{"formula": "rhombohedral Hf4C3N", "sg": "R-3m, no. 166", "case": "-0.5% equibiaxial strain in (0001)", "xc": "PBE", "lattice constant a [Å]": 3.256, "lattice constant c [Å]": 32.07, "density [g/cm³]": 12.93, "mean distance to the nearest neighbour [Å]": 2.281, "shortest distance from C to its first shell of neighbours [Å]": 2.256, "longest distance from C to its first shell of neighbours [Å]": 2.345}